Simulation summary

Q: What does r²SCAN give for ZrTiMo2Mg2C2 [P3m1] (2 + 2 superlattice)?
A: The formation energy is -0.29 eV per atom.

Q: What does GGA-PBEsol give for rhombohedral ordered Mg0.5Cd0.5GeP2 [R3m, #160] (2 + 2 superlattice)?
A: The formation energy is -0.05 eV per atom.

Task: estimate the GGA-PBEsol result for LiLa2AuO2S2 [P-4m2].
Answer: formation energy -2.27 eV per atom

Q: What does TM give for orthorhombic LaYNi2Au intermetallic [Amm2, #38] (1 + 1 superlattice) (remark: doubtful: it includes the strain energy of another functional's geometry)?
A: The formation energy is -0.45 eV per atom.

Q: What does DFT-LDA give for GaInO2 [R-3m] (remark: doubtful: it includes the strain energy of another functional's geometry)?
A: The formation energy is -1.44 eV per atom.

Q: What does r²SCAN give for Zr4In2AlGa [Cmmm] (1 + 1 superlattice)?
A: The formation energy is -0.45 eV per atom.

Q: What does MACE-MPA-0 (machine-learned potential) give for CdTiAlGa [Pmm2] (2 + 2 superlattice)?
A: The formation energy is -0.22 eV per atom.

Task: estimate the RPA@r²SCAN result for tetragonal ZrV2Mn intermetallic [P4/mmm, #123].
Answer: formation energy 0.00 eV per atom

Q: What does r²SCAN give for orthorhombic CsAg2IBrCl [Pmmn, #59] (2 + 2 superlattice)?
A: The formation energy is -1.06 eV per atom.

Q: What does vdW-DF-C09 give for tetragonal WPt4 intermetallic [I4/m, #87] (remark: doubtful: it includes the strain energy of another functional's geometry)?
A: The formation energy is -0.29 eV per atom.

Q: What does r²SCAN give for Ca4Pt4AlCd [Pmmn] (2 + 2 superlattice)?
A: The formation energy is -0.97 eV per atom.

Q: What does PET-OMat-S (machine-learned potential) give for orthorhombic Ta6FeRu intermetallic [Amm2, #38] (1 + 1 superlattice)?
A: The formation energy is -0.11 eV per atom.

Task: estimate the rVV10 result for hexagonal UAuSn intermetallic [P63/mmc, #194] (remark: doubtful: it includes the strain energy of another functional's geometry).
Answer: formation energy -0.21 eV per atom

Q: What does r²SCAN give for wolframite-type magnesium tungsten oxide?
A: The formation energy is -2.65 eV per atom.
In the lab, MgWO4 (P2/c) shows a formation enthalpy of -2.652 eV/atom (monoclinic, 298 K).

Q: What does GGA-PBEsol give for orthorhombic SnPbSb2O4ICl [Amm2, #38] (1 + 1 superlattice) (remark: doubtful: it relaxed to a cell whose proportions differ from the given one's by over 8%)?
A: The formation energy is -1.24 eV per atom.

Q: What does r²SCAN give for hexagonal ZrPt2Ga intermetallic [P63/mmc, #194]?
A: The formation energy is -1.10 eV per atom.

Task: estimate the r²SCAN result for orthorhombic MgGeSbAs [I212121, #24] (3 + 3 superlattice).
Answer: formation energy -0.23 eV per atom

Task: estimate the r²SCAN result for CrFeCoRu [Pmm2] (2 + 2 superlattice) (remark: doubtful).
Answer: formation energy 0.12 eV per atom

Q: What does SevenNet-0 (machine-learned potential) give for tetragonal LaNiSiN [P4/nmm, #129]?
A: The formation energy is -0.97 eV per atom.

Q: What does r²SCAN give for α-Ta2C [P-3m1]?
A: The formation energy is -0.73 eV per atom.
When Ta2C (P-3m1) is measured, the formation enthalpy is -197.5 kJ/mol (298 K).

Task: estimate the SevenNet-0+D3(BJ) (machine-learned potential) result for tetragonal cesium lanthanum rhenium nitride Cs2LaReN4 [I-4, #82].
Answer: formation energy -0.74 eV per atom

Task: estimate the GGA-PBEsol result for V3Cr3Sn2 [R32] (1 + 1 superlattice).
Answer: formation energy 0.00 eV per atom

Task: estimate the r²SCAN result for Zr2InGa [Cmmm].
Answer: formation energy -0.47 eV per atom

Q: What does MS-PBEl give for monoclinic ordered Zr0.5Ti0.5PtSi2 [C2/m, #12] (2 + 2 superlattice) (remark: doubtful: it includes the strain energy of another functional's geometry)?
A: The formation energy is -0.72 eV per atom.

Q: What does MS0 give for InVO4 [I41/a] (remark: doubtful: it includes the strain energy of another functional's geometry)?
A: The formation energy is -2.13 eV per atom.

Task: estimate the PET-OMat-S (machine-learned potential) result for tetragonal potassium copper carbide KCuC2 [P42/mmc, #131].
Answer: formation energy 0.21 eV per atom

Q: What does PET-OMAD-S (machine-learned potential) give for rhombohedral Cs2BiSbS4 [R3m, #160] (2 + 2 superlattice)?
A: The formation energy is -0.75 eV per atom.

Task: estimate the r²SCAN result for BaSrCu6Si2 [P21/m] (2 + 2 superlattice).
Answer: formation energy -0.17 eV per atom

Q: What does r²SCAN give for Ti2Ta2Ru2Co3Ni3 [R3m] (1 + 1 superlattice)?
A: The formation energy is -0.19 eV per atom.

Task: estimate the DFT-LDA result for LaAg2Al2 [I4/mmm] (remark: doubtful: it includes the strain energy of another functional's geometry).
Answer: formation energy -0.37 eV per atom

Task: estimate the DFT-LDA result for tetragonal Mn2FeIr2CoGa2 [P-4m2, #115] (remark: doubtful: it includes the strain energy of another functional's geometry).
Answer: formation energy -0.13 eV per atom

Q: What does HSE give for fluorite-type PtIn2?
A: The formation energy is -0.63 eV per atom.